Computed values

With PBEsol on r²SCAN geometries, we obtain for titanium diffusion via vacancies in dimolybdenum nitride (Mo2N) (I41/amd, No. 141) (on Mo's site, paired with a vacancy of Mo, rich limits set by the pure elements or spontaneous vacancies, ignoring other compounds) (remark: the same calculation in r2SCAN missed its lab check; the host's order may not be its lowest; the perfect host can distort, which makes this less sure; may not be converged with the cell's size; a lower path may be missing; diffusion in real samples may be far faster) an activation energy of diffusion with equilibrium vacancies (Mo-rich) of 3.30 eV and an activation energy of diffusion with equilibrium vacancies (N-rich) of 3.01 eV.
With B2GP-PLYP-D3(BJ)//ωB97X-D3(BJ), we obtain for the gas-phase ion-pair formation e⁻ + TaF5(OMe2) → TaF4(OMe2)⁺ + F⁻ + e⁻ (remark: not checked against measurements) a thermochemical threshold energy at 0 K of 9.18 eV.
With transition-state theory on HSE06-D3(BJ)//r²SCAN+rVV10, we obtain for the reaction Mo(CO)6 → Mo(CO)5* + CO (neutral ligand's displacement) on monoclinic HfO2(-111) ALD starting surface with 2.3 terminal hydroxyls and 2.3 bridging hydroxyls (OH) per nm² (1.31 nm² cell) (remark: not checked against measurements; a more strongly bound state lies off this path; the barrier may be largely the molecule's release from another site) a log10 of the rate constant of crossing the barrier in s⁻¹ (from the adsorbed state, 100 °C) of -2.8, a log10 of the rate constant of crossing the barrier in s⁻¹ (from the adsorbed state, 200 °C) of 0.5, a log10 of the rate constant of crossing the barrier in s⁻¹ (from the adsorbed state, 300 °C) of 2.6 and a log10 of the rate constant of crossing the barrier in s⁻¹ (from the adsorbed state, 400 °C) of 4.2.
With ωB97M-V//PBE0-D3(BJ), we obtain for gaseous RuHBr2 an energy of the broken-symmetry doublet relative to the quartet of 57.5 kJ/mol.